TASK on r2SCAN+rVV10 geometries run on ferroelectric Pca2_1 Hf0.5Zr0.5O2(001) film sandwiched between Mo(110) electrodes under short-circuit conditions, 8 cation planes thick, ordered alloy, bcc Mo strained to fit the film, single domain, polarization counted from cubic fluorite, with Si in place of all the outermost cations at its top interface, polarized away from the top interface (remark: not checked against measurements) finished: internal electric field along the film normal (positive along the polarization) = 0.1 MV/cm
LDA on r2SCAN+rVV10 geometries run on a shorted capacitor of polar (Pca21) HfO2 (001) between Si-ended WSi2(001) electrodes, 8 cation planes thick, tetragonal WSi2 strained to fit the film, abrupt single-domain model, polarization counted from cubic fluorite (remark: not checked against measurements) finished: internal electric field along the film normal (positive along the polarization) = 3.4 MV/cm